{"compound": "ZnCdSeTe(11-20) surface", "space_group": "R3m", "system": "19.7-Å-thick slab", "method": "DFT (PBE)", "ionization energy [eV]": 5.40}
{"compound": "SnSiO4", "space_group": "Cmmm", "system": "(010) surface, 6.4 Å film", "method": "DFT-LDA", "ionization energy [eV]": 7.83}
{"compound": "ordered WS0.5Se1.5", "space_group": "P3m1", "system": "v_S^0, supercell size: 24 atoms", "method": "HSE06@PBE", "calculated widest DOS gap near the Fermi level E_F [eV]": 0.922, "calculated ε(lowest unoccupied) − ε(highest occupied) [eV]": 0.922}
{"compound": "AlGaCu2O4", "space_group": "C2/m", "system": "v_Al^0, 32-atom simulation cell, +2.4% equibiaxial strain parallel to (10-10)", "method": "DFT (PBEsol)", "net spin magnetisation per cell [Bohr magnetons]": 3, "largest on-site spin moment [Bohr magnetons]": 0.270}